Computed values

Calculations on Er substituting for Gd in GdScO3 (Pnma) (12.5% Er) with PBEsol yield a lattice constant a of 5.710 Å, a lattice constant b of 7.893 Å, a lattice constant c of 5.437 Å, a mean distance from the doped site to its 8 nearest neighbours of 2.471 Å and a change in volume per atom of -0.353 %. Calculations on AsCs₂F₅ (I4mm, tetragonal) with r2SCAN (remark: doubtful) yield a hole mass (harmonic mean over directions) of 8.028 m_e. With PET-MAD-S 1.6 (machine-learned potential), we obtain for Tl2S2Te (Cmc21) a shear modulus (Hill average) of 7.24 GPa, a Young's modulus (Hill average) of 19.69 GPa, a Poisson's ratio (Hill average) of 0.359, a longitudinal speed of sound in a polycrystal of 2.205 km/s, a transverse speed of sound in a polycrystal of 1.034 km/s and an elastic Debye temperature of 112.2 K. Calculations on SrAuAs (P-6m2) with HSE06 yield a density of states within about 0.4 eV of the Fermi level of 0.085 states/eV per atom. With r2SCAN, we obtain for the (110) facet of Pb₄SSe₂Te (P4/mmm, tetragonal) (slab thickness = 9.2 Å) a calculated smallest direct gap of 0.734 eV. Calculations on the (101) facet of AlCo₅Ga₄ (P4/mmm, tetragonal) (slab thickness = 11.1 Å) with PBEsol yield a magnetic moment of 0.17 μB per atom. Calculations on the (101̄0) facet of C₂NZr₃ (P3̄m1, trigonal) (slab thickness = 8.5 Å) with HSE06 yield a work function of 4.18 eV. Calculations on BMo (C2/c, monoclinic) with r2SCAN-L yield a density of states within about 0.4 eV of the Fermi level of 0.437 states/eV per atom. With r2SCAN, we obtain for the (100) surface of CdHg4Te5 (I-4m2) (9.2 Å film) an electron affinity of 4.22 eV. Calculations on a (110) thin film of BiGdPd (approximately 12 Å thick, with Ce on the outermost Gd sites) with PBEsol yield a magnetic moment of 1.53 μB per atom. Calculations on Be₃O₄Zn (I4̄2m, tetragonal) with HISS yield a calculated smallest direct gap of 7.506 eV. Calculations on the (112̄0) facet of Al₃As₂GaSb₂ (P3m1, trigonal) (slab thickness = 8.3 Å) with PBEsol yield an ionization energy of 5.13 eV. With SCAN+rVV10, we obtain for Mg3GaSn4 (Pmmm) a density of states within about 0.4 eV of the Fermi level of 0.414 states/eV per atom. With HSE06, we obtain for Hf₂IrSi₂ (P4/mbm, tetragonal) (remark: doubtful: it includes the strain energy of another functional's geometry) a formation energy of -1.13 eV per atom. With PBEsol, we obtain for N substituting for O in antiperovskite Rb3AuO (Pm-3m) (1 in 7) a substitution energy of 5.01 eV. With TM, we obtain for the (100) facet of At₂Cl₂Cs₂Sn (I4/mmm, tetragonal) (slab thickness = 11.1 Å) (remark: doubtful: it includes the strain energy of another functional's geometry) a surface energy of 0.17 J/m². With r2SCAN, we obtain for the (010) facet of Hg₂S₃Zn (Cmc2₁, orthorhombic) (slab thickness = 7.0 Å) an electron affinity of 4.45 eV. With LDA, we obtain for the (10-10) surface of NiAs-type NbS (P63/mmc) (14.1 Å film) a density of states within about 0.2 eV of the Fermi level of 0.667 states/eV per atom. Calculations on InRh₄Sc₂Zn (C2/m, monoclinic) with PET-OMat-S (machine-learned potential) yield a volume of 16.0 Å³ per atom. With r2SCAN+rVV10, we obtain for NNbZr (P4/nmm, tetragonal) a volume of 14.4 Å³ per atom. Calculations on Cu₂HfS₃ (P2₁/m, monoclinic) with PET-MAD-S 1.6 (machine-learned potential) yield a formation energy of -1.06 eV per atom. With r2SCAN, we obtain for a 2D sheet of Mo₃NbS₈ (Cm, monoclinic) (1L) a density of states within about 0.2 eV of the Fermi level of 0.270 states/eV per atom. With HSEsol, we obtain for the (010) facet of CoScSi₂Zr (C2/m, monoclinic) (slab thickness = 7.7 Å) a calculated band gap of 0.00 eV. With PET-OMat-S (machine-learned potential), we obtain for the (101) facet of BNi₂Rh₄Ti₂ (I4/mmm, tetragonal) (slab thickness = 17.7 Å) a surface energy of 2.00 J/m². With PET-MAD-S 1.6 (machine-learned potential), we obtain for BrCuI₂ (P2₁/m, monoclinic) a shear modulus (Hill average) of 9.24 GPa, a Young's modulus (Hill average) of 23.68 GPa, a Poisson's ratio (Hill average) of 0.281, a longitudinal speed of sound in a polycrystal of 2.428 km/s, a transverse speed of sound in a polycrystal of 1.341 km/s and an elastic Debye temperature of 140.0 K. With r2SCAN, we obtain for Ga_Te in alpha-O₂Te (P4₁2₁2, tetragonal) (1 in every 8 substituted) a lattice constant a of 4.885 Å, a lattice constant c of 7.566 Å, a mean distance from the doped site to its 4 nearest neighbours of 1.853 Å and a change in volume per atom of -0.493 %. With MACE-MPA-0+D3(BJ) (machine-learned potential), we obtain for Cl₄HgTi₂ (C2/m, monoclinic) a formation energy of -1.40 eV per atom. With PBEsol, we obtain for As_Ni (11-fold site) in GeNi₂ (P6₃/mmc, hexagonal) (1 in every 24 substituted) a density of states within about 0.4 eV of the Fermi level of 0.534 states/eV per atom. Calculations on the (112̄0) facet of BaF₆V₂ (P3̄1m, trigonal) (slab thickness = 11.0 Å) with PBEsol (remark: not the ground state) yield an electron affinity of 2.43 eV. With HSE06, we obtain for the (112̄0) facet of In₃Se (R3̄m, rhombohedral) (slab thickness = 5.9 Å) (remark: doubtful) a work function of 3.91 eV. With HSE06, we obtain for the (110) facet of AlAuTa₂ (P4mm, tetragonal) (slab thickness = 10.1 Å) a density of states within about 0.2 eV of the Fermi level of 0.427 states/eV per atom. With HSE06, we obtain for a neutral Rh vacancy in RhCuZn6 (Pmm2) (32-atom cell) a density of states within about 0.4 eV of the Fermi level of 0.246 states/eV per atom.